First-principles data

formula & symmetry & system & method & result \\
\hline
ordered AlP0.8As0.2 & No. 82 & ε_[001] = -2.4%, uniaxial & DFT (PBEsol) & strain energy per atom 2.951 meV per atom; σ_uniaxial (tensile > 0) -1.799 GPa \\
Nowotny–Juza ZnLiN & - & ε_biax = +1.6% in the (110) plane, all other strains zero & DFT (PBEsol) & strain energy per atom 4.222 meV per atom; mean biaxial stress (tension positive) 4.576 GPa \\